Simulation summary

r²SCAN predicts that tetragonal GeHfO3 (P4mm, No. 99) (remark: doubtful: two programs disagree under PBEsol) has a refractive index at 193 nm of 2.339. GGA-PBEsol predicts that orthorhombic Cu3Pt (Pmm2, No. 25) (remark: doubtful) has a refractive index at 193 nm of 1.246. TASK predicts that tetragonal Al2MgSiZn (I4mm, No. 107) (remark: doubtful) has a refractive index at 193 nm of 0.604. HSE gives Sr3GeO (Pnma) (at 2 GPa) a refractive index at 193 nm of 1.253 and an extinction coefficient at 193 nm of 1.368. GGA-PBEsol predicts that hexagonal CsLa2O4Rb (P-6m2, No. 187) has a refractive index at 193 nm of 2.130, an extinction coefficient at 193 nm of 1.054, a long-wavelength refractive index (mean over directions) of 2.012 and a birefringence (extraordinary less ordinary index) of -0.119. GGA-PBEsol gives orthorhombic vanadium hemicarbide (Pnma, No. 62) a refractive index at 193 nm of 1.605. r²SCAN gives L12 Pd3Sn (Pm-3m, No. 221) (+3% (111) biaxial strain) (remark: doubtful: two programs disagree under PBEsol) a refractive index at 193 nm of 1.319. r²SCAN gives tetragonal AlGa4P5 (I-4m2, No. 119) (under an applied pressure of 6 GPa) (remark: doubtful) a refractive index at 193 nm of 1.797.